Simulation summary

HfO$_{2}$(-111) (monoclinic, fluorinated, F coverage 18.3 nm⁻²), surface Hf atom (bonded to 3 O and 4 F, and to F of the adsorbate; 2.2 Å below the adsorbate-free surface's top heavy atom) beside reacted F2 (split into 2 × F (on Hf)), coverage 0.76 per nm² / HSE06 ΔSCF on r²SCAN+rVV10 geometries (remark: its lab check passed, but had no case like this; the surface is metastable, as it has a lower form; other products may be lower; less sure for a transition metal in a compound) / Hf 4f7/2 binding energy shift relative to the substrate peak 1.30 eV